Calculations on a slab model of the (001) surface of LaCa4Se5 (slab thickness ca. 15 Å, Miller indices {100} in the underlying cubic lattice, Mg substitution at the outermost Ca positions) with HSEsol+SOC yield a work function of 3.62 eV.
Calculations on C substituting for P in CaPS3 [P21/c] (1 in 8) with r2SCAN50 (remark: doubtful) yield a calculated max. energy gap near EF of 4.492 eV.
With PBEsol, we obtain for a neutral Mg vacancy (site 2 of 2) in MgCrO4 [C2/m] (24-atom cell, from the pure elements) a defect formation enthalpy ΔHf of 9.09 eV.
With PBEsol, we obtain for CuZnRu2Sc8 [I4/mmm] a calculated VBM–CBM gap of 0.00 eV.
With r2SCAN+D3(BJ), we obtain for neutral interstitial H in TaHfTiSe6 [P3m1] (36-atom host supercell) a N(E) within ~0.4 eV of EF of 0.383 states/eV per atom.
Calculations on a neutral vacant Ru site in AgRuCa2O6 [R3] (40-atom host supercell) with r2SCAN yield a mean outward relaxation of the nearest neighbours around the defect of 0.119 Å and a maximum displacement of a host atom from its unrelaxed position of 1.113 Å.
With PET-OMat-S (machine-learned potential), we obtain for the (100) surface of Hf8Si [I4/mmm] (13.9 Å film) a surface energy per unit area of 1.83 J m⁻².
With LDA, we obtain for an isolated sheet of Mo2NbSe6 [Cm] (2-layer) a work function of 5.77 eV.